DFT results

SiO2 film on the Si(001) substrate, Si atom (bonded to 3 O at 1.63 to 1.65 Å and 1 B at 2.02 Å; bonded to the added B; 0.3 Å into the Si from the interface) at a Si dangling bond (backed by three Si, a model of the Pb1 centre) with B in place of the Si (charge -1; spin moment 1 μB; 1.0 Å into the Si from the interface) in a stack / PBEsol ΔSCF on HSE06 geometries (remark: atoms' shifts narrowly missed their lab check; one small model of the interface; the frozen core made Si's shifts 12% too large in test molecules) / initial-state part of the Si 2p shift (relative to the mean line inside the Si without the defect) 0.15 eV / final-state (screening) part of the Si 2p shift (relative to the mean line inside the Si without the defect) 1.13 eV